Task: estimate the HISS result for a slab model of the (100) surface of BaAgSb (~7 Å thick, indexed on the ordered crystal's axes, outermost Ag replaced by Au).
Answer: computed energy band gap 0.00 eV

Q: What does hybrid DFT (HSE06) give for tetragonal AgBi3Te4 [I4/mmm]?
A: The computed energy band gap is 0.00 eV.

Q: What does HSEsol give for the trigonal Co3PtNi2 (11-20) surface [P3m1] (film thickness 6.4 Å)?
A: The computed energy band gap is 0.00 eV.

Q: What does hybrid DFT (HSE06) give for tetragonal V2MoAu [P4/mmm]?
A: The computed energy band gap is 0.00 eV.

Task: estimate the hybrid DFT (HSE06) result for Na2ScSbSe3S [Pm].
Answer: computed energy band gap 1.90 eV

Task: estimate the DFT (r2SCAN) result for hexagonal Sc2CoAl3 [P63/mmc].
Answer: computed energy band gap 0.00 eV

Task: estimate the HISS result for the rhombohedral In3GaPSb3 (11-20) surface [R3m] (film thickness 4.4 Å).
Answer: computed energy band gap 1.98 eV

Task: estimate the hybrid DFT (HSE06) result for the monoclinic InAu5Sb2 (100) surface [P21/m] (film thickness 9.7 Å).
Answer: computed energy band gap 0.00 eV

Task: estimate the optB88-vdW result for a 2D form of monoclinic PdNb2S6 [C2/m] (2 layers thick).
Answer: computed energy band gap 0.00 eV

Task: estimate the HISS result for the (010) surface of Na3H2I [Immm] (9.4 Å film).
Answer: computed energy band gap 4.96 eV

Task: estimate the DFT (r2SCAN) result for the (100) surface of Ni7GaP2 [I4/mmm] (5.4 Å film).
Answer: computed energy band gap 0.00 eV

Task: estimate the rSCAN result for the hexagonal PbCdSe2 (10-10) surface [P63mc] (film thickness 3.7 Å).
Answer: computed energy band gap 1.51 eV

Q: What does DFT (r2SCAN) give for the hexagonal Sc3Ru2NiSn3 (10-10) surface [P-62m] (film thickness 6.4 Å)?
A: The computed energy band gap is 0.00 eV.

Task: estimate the DFT (r2SCAN) result for rhombohedral Y3C [R-3m].
Answer: computed energy band gap 0.00 eV

Q: What does hybrid DFT (HSE06) give for ZrNbMn4 [P-3m1]?
A: The computed energy band gap is 0.00 eV.

Q: What does hybrid DFT (HSE06) give for the (100) surface of LaPt2ZnSi [P4/nmm] (6.3 Å film)?
A: The computed energy band gap is 0.00 eV.

Task: estimate the r2SCAN0 result for CsRb2Au3SbAs [Cm].
Answer: computed energy band gap 2.40 eV

Task: estimate the hybrid DFT (HSE06) result for monoclinic Be2Hg8Se6TeS3 [C2].
Answer: computed energy band gap 0.47 eV

Task: estimate the DFT (PBEsol) result for InTeS2 [R-3m].
Answer: computed energy band gap 0.00 eV

Task: estimate the DFT (r2SCAN) result for orthorhombic Cd3Hg2SeTe4 [Imm2].
Answer: computed energy band gap 0.37 eV

Task: estimate the hybrid DFT (HSE06) result for orthorhombic Rb2Cs2Au8AsP3 [C222].
Answer: computed energy band gap 1.80 eV

Task: estimate the hybrid DFT (HSE06) result for the orthorhombic Sc7Co2Se2 (010) surface [Imm2] (film thickness 13.8 Å).
Answer: computed energy band gap 0.00 eV

Q: What does HISS give for the tetragonal Sc2CoAl4Ge2 (100) surface [I4/mmm] (film thickness 6.0 Å)?
A: The computed energy band gap is 0.00 eV.

Q: What does DFT (r2SCAN) give for the triclinic In2Al2AsSb3 (010) surface [P1] (film thickness 8.8 Å)?
A: The computed energy band gap is 1.11 eV.

Task: estimate the hybrid DFT (HSE06) result for a slab model of the (110) surface of La5AgZn4 (thickness ≈ 8 Å, Cu substituted for the outermost Ag).
Answer: computed energy band gap 0.00 eV

Q: What does mBEEF give for tetragonal BaMg2Au3 [P4/mmm]?
A: The computed energy band gap is 0.00 eV.

Q: What does hybrid DFT (HSE06) give for the trigonal Co3AuSn2 (10-10) surface [P-3m1] (film thickness 14.9 Å)?
A: The computed energy band gap is 0.00 eV.

Q: What does r2SCAN+D3(BJ)-ATM give for the hexagonal KLuO2 (11-20) surface [P63/mmc] (film thickness 8.4 Å)?
A: The computed energy band gap is 2.28 eV.

Task: estimate the DFT (r2SCAN) result for the monoclinic MgCdSe2 (010) surface [Cm] (film thickness 4.3 Å).
Answer: computed energy band gap 2.93 eV

Task: estimate the HSE03+SOC result for the monoclinic AuAsTe (010) surface [Cm] (film thickness 10.0 Å).
Answer: computed energy band gap 0.00 eV

Q: What does HSE12 give for monoclinic MgPb2SnSe4 [C2/m]?
A: The computed energy band gap is 0.88 eV.

Q: What does hybrid DFT (HSE06) give for the monoclinic Fe5Sn (110) surface [C2/m] (film thickness 14.2 Å)?
A: The computed energy band gap is 0.00 eV.